Crystal  Space group  Theory  Calculated smallest valence-to-conduction band gap at the same k-point [eV]
Lu2Sc2InN5  R3m  HSE06  2.318